Crystal & Symmetry & System & Theory & Remark & Result \\
\hline
monoclinic FeRu$_2$Ir$_8$ & Cm, monoclinic & - & DFT-r2SCAN & not the ground state & average DOS within approximately ±0.4 eV of the Fermi level 0.870 states/eV per atom; degree of spin polarisation around E$_F$ 0.28 %; highest spin magnetic moment among all atomic sites 3.056 Bohr magnetons \\
tetragonal HfRhNi$_2$ & P4/mmm, tetragonal & neutral point defect $\mathrm{v_{Rh}}$, simulation box of 32 atoms & r2SCAN+rVV10 & - & average DOS within approximately ±0.4 eV of the Fermi level 0.535 states/eV per atom; degree of spin polarisation around E$_F$ -41.55 %; M$_{tot}$ per cell 4.076 Bohr magnetons; highest spin magnetic moment among all atomic sites 0.290 Bohr magnetons \\
monoclinic ZrAg$_4$ & C2/m, monoclinic & - & vdW-DF3-opt2 & - & average DOS within approximately ±0.4 eV of the Fermi level 0.443 states/eV per atom \\
VNbO4 & Pmma & neutral O vacancy (next to 2 Nb and 1 V), 24-atom cell & DFT-r2SCAN & - & average DOS within approximately ±0.4 eV of the Fermi level 0.386 states/eV per atom; degree of spin polarisation around E$_F$ 49.63 %; M$_{tot}$ per cell 6.031 Bohr magnetons; highest spin magnetic moment among all atomic sites 1.258 Bohr magnetons \\
hexagonal HfPdNiAl & P$\bar{6}$m2, hexagonal & - & optB88-vdW & - & average DOS within approximately ±0.4 eV of the Fermi level 0.568 states/eV per atom \\
tetragonal ZrPdIn$_2$ & P4/mmm, tetragonal & neutral point defect $\mathrm{In_{i}}$, simulation box of 32 atoms & SCAN+rVV10 & - & average DOS within approximately ±0.4 eV of the Fermi level 0.414 states/eV per atom \\
tetragonal BaIrGe$_3$ & I4mm, tetragonal & point defect $\mathrm{Ga_{Ge}}$ (4-fold site), site fraction 1/15 & optB88-vdW & - & average DOS within approximately ±0.4 eV of the Fermi level 0.432 states/eV per atom \\
A15 Nb$_3$Au & - & point defect $\mathrm{Ge_{Au}}$, site fraction 1/8 & r2SCAN+rVV10 & - & average DOS within approximately ±0.4 eV of the Fermi level 1.076 states/eV per atom \\
rock-salt HfN & Fm-3m & Mn substituting for Hf, 6.25% Mn & AM05 & doubtful: the run may have ended in a false, metastable or unconverged electronic or spin state & average DOS within approximately ±0.4 eV of the Fermi level 0.424 states/eV per atom; M$_{tot}$ per cell 0.001 Bohr magnetons; highest spin magnetic moment among all atomic sites 0.000 Bohr magnetons \\
orthorhombic TaW$_2$B$_4$ & Immm, orthorhombic & - & HISS & - & average DOS within approximately ±0.4 eV of the Fermi level 0.251 states/eV per atom \\
monoclinic Ti$_6$SiC$_2$N$_2$ & C2/m, monoclinic & - & DFT-r2SCAN & - & average DOS within approximately ±0.4 eV of the Fermi level 0.364 states/eV per atom \\
cubic Co$_6$BSn$_2$ & Fm$\bar{3}$m, cubic & - & rSCAN & doubtful: the run may have ended in a false, metastable or unconverged electronic or spin state & average DOS within approximately ±0.4 eV of the Fermi level 1.028 states/eV per atom; degree of spin polarisation around E$_F$ -57.03 %; highest spin magnetic moment among all atomic sites 1.177 Bohr magnetons \\
Hf5MoN6 & P-62m & - & DFT-PBEsol & - & average DOS within approximately ±0.4 eV of the Fermi level 0.341 states/eV per atom; arithmetic mean of the Voigt and Reuss shear moduli 161.0 GPa; Young's modulus (Voigt–Reuss–Hill average) 406.7 GPa; elastic stiffness constant C$_{11}$ 537.0 GPa; elastic stiffness constant C$_{12}$ 157.5 GPa; elastic stiffness constant C$_{13}$ 155.0 GPa \\
orthorhombic Fe$_3$O$_4$ (triiron tetraoxide) & Amm2, orthorhombic & point defect $\mathrm{Be_{Fe}}$ (site 1 of 2), site fraction 1/18 & r2SCAN+rVV10 & - & average DOS within approximately ±0.4 eV of the Fermi level 0.221 states/eV per atom; degree of spin polarisation around E$_F$ 0.98 %; M$_{tot}$ per cell 4.021 Bohr magnetons; highest spin magnetic moment among all atomic sites 3.920 Bohr magnetons \\
rhombohedral ZrFeNiPd$_3$ & R3m, rhombohedral & - & DFT-r2SCAN & - & average DOS within approximately ±0.4 eV of the Fermi level 0.807 states/eV per atom; degree of spin polarisation around E$_F$ -52.98 %; highest spin magnetic moment among all atomic sites 3.271 Bohr magnetons \\
orthorhombic RhCo$_2$Ni$_3$Al$_6$ & Amm2, orthorhombic & point defect $\mathrm{Fe_{Co}}$ (site 2 of 2), site fraction 1/4 & DFT-HSE06 & - & average DOS within approximately ±0.4 eV of the Fermi level 0.275 states/eV per atom \\
La2AgIr3Ge4 & C222 & - & DFT-HSE06 & - & average DOS within approximately ±0.4 eV of the Fermi level 0.447 states/eV per atom \\
orthorhombic Fe$_3$InSn$_2$ & Cmmm, orthorhombic & - & DFT-HSE06 & not the ground state & average DOS within approximately ±0.4 eV of the Fermi level 0.359 states/eV per atom; degree of spin polarisation around E$_F$ -14.52 %; highest spin magnetic moment among all atomic sites 2.969 Bohr magnetons \\
hexagonal VTe$_2$ (vanadium(IV) telluride) & P$\bar{6}$m2, hexagonal & point defect $\mathrm{Sb_{Te}}$ (site 1 of 4), 4.17% Sb doping & DFT (LDA) & - & average DOS within approximately ±0.4 eV of the Fermi level 0.693 states/eV per atom; degree of spin polarisation around E$_F$ -19.88 %; M$_{tot}$ per cell 9.739 Bohr magnetons; highest spin magnetic moment among all atomic sites 0.845 Bohr magnetons \\
tetragonal Nb$_{11}$CuO$_{12}$ & I4/mmm, tetragonal & - & DFT-r2SCAN & - & average DOS within approximately ±0.4 eV of the Fermi level 0.382 states/eV per atom \\
Ca2MgZnBi4 & C2 & Ga substituting for Zn, 1 in 4 & DFT-HSE06 & - & average DOS within approximately ±0.4 eV of the Fermi level 0.185 states/eV per atom \\
Ti5Al2C3 & R-3m & Ga substituting for Al, 1 in 8 & DFT-PBEsol & - & average DOS within approximately ±0.4 eV of the Fermi level 0.352 states/eV per atom \\
Mg2InBi & P4/mmm & As substituting for Bi, 1 in 8 & MS0 & - & average DOS within approximately ±0.4 eV of the Fermi level 0.378 states/eV per atom \\
hexagonal BaMgAu & P$\bar{6}$m2, hexagonal & point defect $\mathrm{La_{Ba}}$, site fraction 1/8 & DFT-HSE06 & - & average DOS within approximately ±0.4 eV of the Fermi level 0.672 states/eV per atom \\
tetragonal CaZnPtGe$_2$ & I$\bar{4}$m2, tetragonal & - & r2SCAN+SOC & - & average DOS within approximately ±0.4 eV of the Fermi level 0.319 states/eV per atom \\
Zr3TiWSi3 & P-6c2 & neutral Zr interstitial, 32-atom cell & AM05 & - & average DOS within approximately ±0.4 eV of the Fermi level 0.586 states/eV per atom \\
hexagonal Sc$_{10}$Ga$_3$As$_3$ & P$\bar{6}$2m, hexagonal & point defect $\mathrm{Ti_{Sc}}$ (next to 3 As, 3 Ga and 2 Sc), 5% Ti doping & HISS & doubtful: the average over energy may be far from the value at the Fermi level itself, and can even change the other way & average DOS within approximately ±0.4 eV of the Fermi level 0.417 states/eV per atom \\
cubic Ta$_3$Sn & Pm$\bar{3}$n, cubic & vanadium-on-Ta substitution, site fraction 1/24 & DFT-PBEsol & - & average DOS within approximately ±0.4 eV of the Fermi level 1.005 states/eV per atom \\
tetragonal CaFe$_2$SiP & I4mm, tetragonal & - & DFT-HSE06 & - & average DOS within approximately ±0.4 eV of the Fermi level 0.495 states/eV per atom \\
tetragonal BaAg$_2$Zn$_2$ & I4/mmm, tetragonal & - & r2SCAN+D3(BJ) & - & average DOS within approximately ±0.4 eV of the Fermi level 0.466 states/eV per atom \\
triclinic Sc$_5$GeSe$_5$ & P$\bar{1}$, triclinic & neutral point defect $\mathrm{Sc_{i}}$, simulation box of 33 atoms & DFT-PBEsol & doubtful: it relaxed to a cell whose proportions differ from the given one's by over 8% & average DOS within approximately ±0.4 eV of the Fermi level 0.339 states/eV per atom \\
Mg5Si3 & Fmmm & - & DFT-r2SCAN & - & average DOS within approximately ±0.4 eV of the Fermi level 0.296 states/eV per atom \\